* ordered HfNiSn0.5Ge0.5 (space group Pm): DFT-r2SCAN Hf 5d orbital occupancy per atom 3.1, Hf 5d-band center vs. VBM (occupied states) -2.29 eV, Ni 3d orbital occupancy per atom 8.8, Ni 3d-band center vs. VBM (occupied states) -2.24 eV, Sn 5s orbital occupancy per atom 1.3, Sn 5s-band center vs. VBM (occupied states) -7.92 eV
* Ca2YNi4Ga2 (space group C2/m): DFT-r2SCAN Y 4d orbital occupancy per atom 2.0, DOS-weighted average of E − E_F over occupied Y 4d states -2.35 eV, Ni 3d orbital occupancy per atom 9.0, DOS-weighted average of E − E_F over occupied Ni 3d states -1.77 eV, Ga 4s orbital occupancy per atom 1.4, DOS-weighted average of E − E_F over occupied Ga 4s states -6.90 eV